AsN<sub>2</sub>Se<sub>2</sub> (C2/m)
functional: r2SCAN+rVV10
volume: 22.4 Å³ per atom

cesium silver protactinium sulfide CsAgPaS<sub>3</sub> (Cmcm)
functional: r2SCAN+rVV10
volume: 27.7 Å³ per atom

RbAgPS<sub>3</sub> (C2/m)
functional: r2SCAN+rVV10
volume: 24.9 Å³ per atom

intermetallic ScMgAl<sub>2</sub> (Cmcm)
functional: r²SCAN
volume: 18.6 Å³ per atom